DFT results

- Al₄PAs₃ (space group Amm2, No. 38): GFN1-xTB (tight binding) shear modulus (Hill average) 30.40 GPa, Young's modulus (Hill average) 79.46 GPa, Poisson's ratio (Hill average) 0.307, Vickers hardness (empirical estimate) 4.590 GPa, longitudinal speed of sound in a polycrystal 5.580 km/s, transverse speed of sound in a polycrystal 2.945 km/s
- Ni₃Co₃Mg₂C₂ (space group Pmmm, No. 47): MACE-MPA-0 (machine-learned potential) shear modulus (Hill average) 69.36 GPa, Young's modulus (Hill average) 180.8 GPa, energy relative to the P-4m2 order -3.486 meV/atom
- PbAg₂Te₃ (space group Cc, No. 9): MACE-MPA-0 (machine-learned potential) shear modulus (Hill average) 4.22 GPa, Young's modulus (Hill average) 12.16 GPa, Poisson's ratio (Hill average) 0.442, longitudinal speed of sound in a polycrystal 2.527 km/s, transverse speed of sound in a polycrystal 0.817 km/s, elastic Debye temperature 84.42 K
- Ge₂SSe (space group R3̄m, No. 166): rev-vdW-DF2 shear modulus (Hill average) 45.27 GPa, Young's modulus (Hill average) 108.5 GPa, elastic constant C11 116.6 GPa, elastic constant C12 24.71 GPa, elastic constant C13 38.81 GPa, elastic constant C33 101.7 GPa